First-principles data

When Sr2AgSi in R3m is calculated with r²SCAN+rVV10, the colour CIELAB (L*) is 70, the colour CIELAB (a*) is -1, the colour CIELAB (b*) is 0.00 and the colour CIELAB (C*) is 1.
We ran r²SCAN shifted to the HSE06 gap on K2Sc2As2O in I4/mmm and found that its computed onset above band gap is 0.16 eV, its onset of direct absorption at 10 per μm is 1.98 eV, its direct absorption at 589 nm is 13 per μm and its efficiency of an ideal solar cell 0.5 μm thick by direct absorption is 17.2 %.
We ran r2SCAN on Ga$_2$Na$_4$S$_5$ in P2$_1$/c and found that its distance to the next valence band is 0.00 eV.
When TaTi$_2$Se$_6$ in P$\bar{3}$1m is calculated with r²SCAN+rVV10, the states at the Fermi level is 0.41 per eV per atom.
When K2PbP2O7 in P-1 is calculated with r2SCAN, the electron mass (at 22° from the normal to the bc plane) is 0.79 m_e, the electron mass (at 22° from [1−11]) is 1.5 m_e and the electron mass (at 18° from the normal to the ab plane) is 2.4 m_e.
We ran r2SCAN on Li3Al3(PO4)3(OH)2F in P1 and found that its energy above hull is 1 meV/atom, its cohesive energy is 5.41 eV/atom and its density is 3.05 g/cm³.
When InPt$_6$Mg in P4/mmm is calculated with r2SCAN, the formation energy is -0.53 eV per atom.
When Ba$_3$Co$_3$TeO$_{14}$P$_2$ in P321 is calculated with r²SCAN+U, the gap slope with pressure is 17.7 meV/GPa, the computed gap slope with log volume is -1.45 eV, the computed least direct gap slope with log volume is -1.58 eV, the log moment slope with log volume is 0.01 and the hydrostatic bulk modulus is 81.7 GPa.
We ran r2SCAN on Ru$_2$ZrP$_2$ in I4/mmm and found that its electrons per atom (filled shells, Zr 4d) is 3.0, its band centre from the Fermi level (filled shells, Zr 4d) is -3.03 eV, its electrons per atom (filled shells, Ru 4d) is 7.5, its band centre from the Fermi level (filled shells, Ru 4d) is -3.47 eV, its electrons per atom (filled shells, P 3p) is 3.4 and its band centre from the Fermi level (filled shells, P 3p) is -6.03 eV.
We ran r2SCAN on Zr5Bi in Cmmm and found that its log moment slope with log volume is 4.34 and its hydrostatic bulk modulus is 94.4 GPa.
When C$_{26}$H$_{32}$N$_2$O$_8$ in P$\bar{1}$ is calculated with r²SCAN+rVV10, the distance to the next valence band is 0.00 eV.
When CoFeB$_2$ in Pmc2$_1$ is calculated with r2SCAN, the shear modulus is 155 GPa, the Young's modulus is 392 GPa, the Poisson ratio is 0.27, the density is 7.27 g/cm³, the hydrostatic bulk modulus is 276 GPa and the universal anisotropy index is 0.29.
When Cr3CoAs4 in P2/m is calculated with r2SCAN, the net magnetic moment is 0.47 μB per atom.
When AlZnCa$_2$ in P4/mmm is calculated with r2SCAN, the colour CIELAB (L*) is 79, the colour CIELAB (a*) is -2, the colour CIELAB (b*) is -4 and the colour CIELAB (C*) is 4.
We ran r2SCAN on Pd$_2$MgCaGe$_2$ in P$\bar{3}$m1 and found that its width of hyperbolic range is 0.00 eV and its mean interband ε2 from 800 to 2500 nm is 24.
When Mg2Ni3Al9 in C2/c is calculated with r2SCAN, the plasma frequency is 3.22 eV, the rms Fermi velocity is 5.38 ×10⁵ m/s, the resistivity times mean free path is 27.4 ×10⁻¹⁶ Ω m², the lowest plasma frequency is 2.69 eV, the highest plasma frequency is 3.63 eV and the resistivity times mean free path along best axis is 21.0 ×10⁻¹⁶ Ω m².
We ran r²SCAN+rVV10 on α-ZrNCl and found that its electron mass (along b) is 0.35 m_e and its electron mass (along a) is 0.42 m_e.
We ran r2SCAN on Ir$_3$Ta$_2$Ti in Cmmm and found that its resistivity times mean free path along worst axis is 15.5 ×10⁻¹⁶ Ω m².
When Sc6Ru5Rh in Immm is calculated with r2SCAN, the interband ε2 (3 eV) is 12 and the interband ε2 (5 eV) is 13.
We ran r2SCAN on Al$_5$PdY$_3$ in P$\bar{6}$2m and found that its permittivity at 633 nm (ε1) is 2.7 and its permittivity at 633 nm (ε2) is 23.
We ran r2SCAN on Al$_8$MoHf$_3$ in R3m and found that its unscreened plasma energy of free electrons is 3.13 eV, its least unscreened plasma energy over polarisations is 3.06 eV, its lowest plasmon is 17.25 eV, its sunlight absorbed by an opaque piece is 43 %, its daylight through a 10 nm film is 18 % and its width of hyperbolic range is 0.00 eV.
When Sb-121 Mossbauer data on ZrSb in P2$_1$3 is calculated with r2SCAN, the isomer shift against InSb (Sb) is 0.97 mm/s, the quadrupole coupling (Sb) is 2.24 mm/s, the field gradient Vzz (Sb) is -5.12 ×10²¹ V/m² and the field gradient's asymmetry (Sb) is 0.00.
When In2SiTe6 in C2/c is calculated with r²SCAN+rVV10, the energy above hull is 121 meV/atom, the cohesive energy is 2.96 eV/atom, the density is 5.04 g/cm³ and the formation energy with spin-orbit coupling is -0.161 eV/atom.
We ran r2SCAN on Ga$_2$AuCuSe$_4$ in I$\bar{4}$2m and found that its states at the Fermi level is 0.005 per eV per atom.